DFT results

With r2SCAN meta-GGA, we obtain for Rb2Cd2OSe2 (C2/m) a static dielectric constant ε0 of 11. Calculations on SrIBr (Pnma) with r2SCAN meta-GGA yield a static dielectric constant ε0 of 11. With r2SCAN meta-GGA, we obtain for RbCa2TaO5 (rubidium calcium tantalum oxide) (Immm) a static dielectric constant ε0 of 21. Calculations on ordered Cs0.5K0.5MgSb0.75As0.25 (I4mm) with DFT (PBEsol) (remark: doubtful) yield a static dielectric constant ε0 of 13. Calculations on Na2HgSnSe2S2 (C2) with DFT (PBEsol) (remark: doubtful) yield a static dielectric constant ε0 of 11. Calculations on AgAlS2 (silver aluminum sulfide) (P-4m2) with r2SCAN meta-GGA yield a static dielectric constant ε0 of 8. Calculations on ordered Ba0.25Sr0.75S (Cmmm) with r2SCAN meta-GGA yield a static dielectric constant ε0 of 11. Calculations on ordered NaCaAs0.5P0.5 (P-4m2) with DFT (PBEsol) yield a static dielectric constant ε0 of 10. With DFT (PBEsol), we obtain for pyrite-type SiN2 (biaxial ε∥ = -1.2%, (001) plane) a static dielectric constant ε0 of 11. With DFT (PBEsol), we obtain for ordered InGa0.5Al0.5O3 (P-6m2) a static dielectric constant ε0 of 11. With DFT (PBEsol), we obtain for BaTaNbO6 (Cm) a static dielectric constant ε0 of 16. Calculations on ordered RbKSe0.5S0.5 (Pmn2_1) (biaxial ε∥ = -0.5%, (010) plane) with DFT (PBEsol) yield a static dielectric constant ε0 of 9. Calculations on Li2Mg2TlGaO6 (C2) (biaxial ε∥ = -0.75%, (001) plane) with DFT (PBEsol) yield a static dielectric constant ε0 of 20. Calculations on RbY2TlSe4 (rubidium yttrium thallium selenide) (P-6m2) with r2SCAN meta-GGA yield a static dielectric constant ε0 of 14. Calculations on La2Sn2S3OCl2 (Pm) (in the La2Pb2S3OCl2 lattice) with DFT (PBEsol) yield a static dielectric constant ε0 of 12. Calculations on La4Te2Se2HF3 (Cm) with DFT (PBEsol) (remark: doubtful) yield a static dielectric constant ε0 of 17. Calculations on ordered CsAlSe1.5S0.5 (Pm) with r2SCAN meta-GGA yield a static dielectric constant ε0 of 7. With r2SCAN meta-GGA, we obtain for LuScSe2O6F2 (Pm) a static dielectric constant ε0 of 9. With r2SCAN meta-GGA, we obtain for Cs3Li2Br5 (Imm2) a static dielectric constant ε0 of 7. With DFT (PBEsol), we obtain for ZnAl2S4 (zinc aluminum sulfide) (P-42m) a static dielectric constant ε0 of 8. With DFT (PBEsol), we obtain for CsHSe (P-1) a static dielectric constant ε0 of 7. Calculations on stannite Zn2CuInS4 (I-42m) with DFT-LDA (remark: doubtful) yield a static dielectric constant ε0 of 11. Measurements on La2Ti2O7 (perovskite layer, P21) find a static permittivity of 60 (ceramic). Calculations on La2Ti2O7 (lanthanum titanium oxide) (C2/m) with DFT (PBEsol) yield a static dielectric constant ε0 of 13. Calculations on ordered ZnS0.25Se0.75 (I-42m) (uniaxial strain ∥ [001]: +2%, transverse dimensions constant) with r2SCAN meta-GGA yield a static dielectric constant ε0 of 10. With DFT (PBEsol), we obtain for LaAlSeS (Pm) (remark: doubtful) a static dielectric constant ε0 of 33. With r2SCAN+D4, we obtain for ordered Cs0.5Rb0.5GaO2 (I-4) a static dielectric constant ε0 of 10. Calculations on KCuH2 (potassium copper hydride) (C2/m) (uniaxial strain ε = +3% along [001]) with DFT (PBEsol) yield a static dielectric constant ε0 of 10. With r2SCAN meta-GGA, we obtain for RbBe2F5 (rubidium beryllium fluoride) (C2) (+6.75% shear deformation between [001] and [010]) a static dielectric constant ε0 of 5. In the lab, unstrained GaN (zincblende, F-43m) shows a static permittivity of 9.4 (300 K). Calculations on zinc-blende GaN (F-43m) (+2.4% biaxial strain in the (110) plane, other dimensions held) with DFT (PBEsol) yield a static dielectric constant ε0 of 11. Calculations on ZnAlAsS (R3m) (biaxial ε∥ = +2%, (10-10) plane) with DFT (PBEsol) (remark: doubtful) yield a static dielectric constant ε0 of 11. Calculations on ZnLi2SiS4 (Pmn2_1) with r2SCAN meta-GGA yield a static dielectric constant ε0 of 7. With r2SCAN meta-GGA, we obtain for ordered Ga0.25Al0.75P0.25As0.75 (Cm) (biaxial ε∥ = -1.5%, (010) plane) a static dielectric constant ε0 of 11.